Calculations on orthorhombic TaNbAsP (Pmm2) (under biaxial strain of -3% in the (001) plane, other dimensions fixed) with SCAN yield a density of states within about 0.2 eV of the Fermi level of 0.108 states/eV per atom.
With HSE06, we obtain for orthorhombic LaYMn2Ru2P4 (C222) (remark: without LO-TO splitting) a highest zone-center phonon frequency of 466 cm⁻¹.